{"formula": "rhombohedral SnGa12Zn6", "sg": "R-3m, No. 166", "xc": "r²SCAN", "number of electrons in occupied 5s states per Sn atom": 1.3, "mean energy of the filled tin 5s states measured from the Fermi level [eV]": -7.23, "number of electrons in occupied 5p states per Sn atom": 2.5, "mean energy of the filled tin 5p states measured from the Fermi level [eV]": -3.15}
{"formula": "monoclinic NdKP4O12", "sg": "P21, No. 4", "xc": "r²SCAN", "number of electrons in occupied 3p states per K atom": 6.0, "occupied K 3p band center relative to the valence band maximum [eV]": -10.75, "number of electrons in occupied 5d states per Nd atom": 1.1, "occupied Nd 5d band center relative to the valence band maximum [eV]": -3.57, "number of electrons in occupied 3p states per P atom": 1.1, "occupied P 3p band center relative to the valence band maximum [eV]": -5.62}